DFT results

Formula; Case; Functional; θ_min(Cl–Ge–Cp) [deg]; Widest angle at germanium between chlorine and a cyclopentadienyl ring centroid [deg]
gaseous GeCpCl3; name: trichloro(cyclopentadienyl)germane; ωB97X-D3(BJ); 89; 121